Computed values

intermediate in the aqueous cleavage of the Sn-O bond of Sn(OH)3-OSn(OH)2CH3 (a cluster model of a tin-oxo resist) by HF, 3 further explicit waters, etchant at 1 mol/L, a path on which the metal first binds the new group; at this point: with the bond whole and a new group other than water on the metal
functional: B3LYP-D4/C-PCM
Sn-O distance (bond to the leaving group): 2.198 Å
Sn-F distance (new bond): 2.016 Å
angle between the new bond and the bond to the leaving group: 171 degrees

the intermediate in the aqueous cleavage of the Sn-O bond of Sn(OH)3-OGa(OH)2(H2O) (a cluster model of an oxide of In, Ga, Zn or Sn, such as IGZO or ITO) by HCl, 3 further explicit waters, etchant at 1 mol/L, its parts already together, a path on which the metal first binds the new group; at this point: with the bond whole and a new group other than water on the metal
functional: B3LYP-D4/C-PCM
Sn-O distance (bond to the leaving group): 2.168 Å
Sn-Cl distance (new bond): 2.453 Å
angle between the new bond and the bond to the leaving group: 89 degrees

the second intermediate in the aqueous cleavage of the Sn-O bond of Sn(CH3)2(OH)-OSn(OH)2CH3 (a cluster model of a tin-oxo resist) by HF, 3 further explicit waters, etchant at 1 mol/L, a path on which the metal first binds the new group; at this point: with the bond whole and a new group other than water on the metal
functional: B3LYP-D4/C-PCM
Sn-O distance (bond to the leaving group): 2.079 Å
Sn-F distance (new bond): 2.122 Å
angle between the new bond and the bond to the leaving group: 86 degrees

first transition state for Sn–O bond cleavage in Sn(OH)F₂-OSn(OH)₃ (SnO₂ cluster model) by HCl in water, 3 further explicit waters, etchant at 1 mol/L, its parts already together, a path on which the metal first binds the new group; at this point: Sn-Cl forms
functional: B3LYP-D4/C-PCM
Sn-O distance (bond to the leaving group): 2.113 Å
magnitude of the imaginary frequency: 77 cm-1
Sn-Cl distance (forming bond): 3.369 Å
angle between the forming bond and the bond to the leaving group: 69 degrees

first intermediate in the aqueous cleavage of the Sn-O bond of SnF3-OSi(OH)3 (a cluster model of a silicate of Sn) by HF with H3O⁺, 3 further explicit waters, etchant at 1 mol/L, its parts already together, a path on which the metal first binds the new group; at this point: with the bond whole and a new group other than water on the metal
functional: B3LYP-D4/C-PCM
Sn-O distance (bond to the leaving group): 1.990 Å

the gas-phase protolysis Sn(CH3O)2Cl2 + CH3OH → Sn(CH3O)3Cl + HCl
functional: ωB97X-D3(BJ)
Sn-O distance (new bond in the first product): 1.93 Å
Sn-O Mayer bond order (new bond in the first product): 0.95
Hirshfeld charge on the Sn in the first product: 0.75 e
H-Cl distance (new bond in the second product): 1.28 Å
H-Cl Mayer bond order (new bond in the second product): 0.99